| Compound | Space group | Case | Method | Remark | Result |
|---|---|---|---|---|---|
| orthorhombic Cu7 Ga2 Zn2 | Imm2 | - | r²SCAN | - | computed VBM–CBM gap 0.00 eV |
| trigonal ordered PtS0.25Se1.75 | P3m1 | neutral H interstitial, 36-atom cell, from the pure elements | vdW-DF-C09 | doubtful: it includes the strain energy of another functional's geometry | E_form 0.58 eV |
| tetragonal La1 Si1 Zn3 | I4mm | (100) surface plane, 8.3 Å film | GGA-PBEsol | - | electronic DOS in a window of about ±0.2 eV centered on the Fermi energy 0.618 states/eV per atom |
| tetragonal Ga1 Ru4 Sc5 | P4/mmm | (110) surface plane, 9.1 Å film | DFT-LDA | doubtful: it includes the strain energy of another functional's geometry | surface energy σ 2.16 J m-2 |
| hexagonal Co11 Cu3 | P-6m2 | substitutional Au impurity at the Co site (site 1 of 6), 9.09% Au | GGA-PBEsol | - | a 2.521 Å; unit-cell edge length c 28.62 Å; mean distance between the dopant and its 12 nearest neighbours 2.652 Å; relative change in volume per atom 6.396 % |
| Mg4AgIn5 | P4/mmm | (110) surface, 9.1 Å film | HSE | doubtful: it includes the strain energy of another functional's geometry | surface energy σ 0.63 J m-2 |
| rhombohedral ordered AlP0.2Sb0.8 | R3m | (11-20) surface plane, 4.3 Å film | GGA-PBEsol | - | surface energy σ 0.52 J m-2 |
| orthorhombic La1 Lu1 Ni2 Sn1 | Cmmm | - | PET-OMat-S (machine-learned potential) | - | enthalpy of formation -0.56 eV/atom |
| monoclinic Au1 Cl2 K1 | C2/m | (100) surface plane, 16.3 Å film | GGA-PBEsol | - | mean NN distance 2.464 Å; minimum interatomic distance 2.249 Å |
| monoclinic As1 Ga3 In3 Sb5 | Cm | neutral interstitial Ga, 36-atom cell | HSE | - | electronic DOS in a window of about ±0.4 eV centered on the Fermi energy 0.121 states/eV per atom |
| tetragonal ordered Rb0.5K0.5MgBi | P4mm | - | RS-DDH | - | computed width of the largest electronic gap close to E_F 0.967 eV; computed ε(lowest unoccupied) − ε(highest occupied) 0.967 eV |
| LaZn2Al2 | I4/mmm | neutral La interstitial, 25-atom cell, from the pure elements | r²SCAN | doubtful: it includes the strain energy of another functional's geometry | E_form 6.51 eV |
| monoclinic ordered Zr0.5Ti0.5Te2 | P2/m | - | r²SCAN+rVV10 | - | electronic DOS in a window of about ±0.4 eV centered on the Fermi energy 0.388 states/eV per atom |
| Ba2CuWO6 | I4/mmm | neutral O vacancy (5-fold site), 30-atom cell, from the pure elements | GGA-PBEsol | doubtful | E_form 3.05 eV |
| Mg3SSe2 | Cc | (010) surface, 6.2 Å film | r²SCAN | - | surface energy σ 0.62 J m-2 |
| hexagonal C2 In1 Mg1 Zr4 | P-6m2 | - | r²SCAN | - | electronic DOS in a window of about ±0.4 eV centered on the Fermi energy 0.512 states/eV per atom |
| Bi4 S2 Sb2 Te7 | - | substitutional Cd impurity at the Bi site (site 2 of 4) in a sheet, 25% Cd | r²SCAN+D3(BJ)-ATM | doubtful | work function Φ 5.58 eV |
| Nb4Rh | R-3m | (11-20) surface, 9.1 Å film | r²SCAN | - | electronic DOS in a window of about ±0.2 eV centered on the Fermi energy 0.995 states/eV per atom |
| MgZnGa | P-6m2 | - | MS-PBEl | - | computed VBM–CBM gap 0.00 eV |
| Ag4Cd2SiGeS4Se4 | Amm2 | - | PET-OMat-S (machine-learned potential) | - | atomic volume 25.0 Å3/atom |
| tetragonal Ca1 Pd2 Sc2 | P4/mbm | (100) surface plane, 3.9 Å film | HISS | - | computed VBM–CBM gap 0.00 eV |
| monoclinic ordered AlAs0.4Sb0.6 | Cm | - | rev-vdW-DF2 | - | harmonic mean of the directional hole effective masses 0.204 m₀ |
| cubic Al7 Cr1 | Fm-3m | neutral Al antisite on the Cr site, 32-atom cell, Al-rich | mBEEF | doubtful | E_form -0.03 eV |
| cubic Co1 Ni1 Ti1 Zn1 | F-43m | (110) surface plane, 10.2 Å film | r²SCAN | - | work function Φ 4.54 eV |
| rhombohedral neptunyl(VI) fluoride | R-3m | nanosheet, 2 layers | HSE12s | - | IP 10.67 eV |
| HfFeCoGa | F-43m | - | SCAN+rVV10 | - | electronic DOS in a window of about ±0.4 eV centered on the Fermi energy 0.279 states/eV per atom |
| tetragonal Mn2 Ni9 Pd1 | P4/mmm | - | DFT-LDA | doubtful: it includes the strain energy of another functional's geometry | enthalpy of formation 0.02 eV/atom |
| LaNiAl | P21/c | Cd substituting for Al, 1 in 8 | HSE | doubtful: it includes the strain energy of another functional's geometry | substitution energy 0.95 eV |
| cubic perovskite BZO | - | substitutional Sc impurity at the Ba site, 1 in 8 | HSE | doubtful | cell spin magnetic moment 1 Bohr magnetons |
| MgCd2SSe2 | Immm | (010) surface, 11.0 Å film | HSE | - | computed VBM–CBM gap 1.50 eV |
| orthorhombic Al8 Ta1 Ti3 | Amm2 | neutral Ti vacancy defect (site 1 of 3), 36-atom cell, from the pure elements | SCAN+rVV10 | doubtful: it includes the strain energy of another functional's geometry | E_form 2.02 eV |
| tetragonal Rh2 Sc1 Sn1 | P4/mmm | - | WC | - | electronic DOS in a window of about ±0.4 eV centered on the Fermi energy 0.577 states/eV per atom |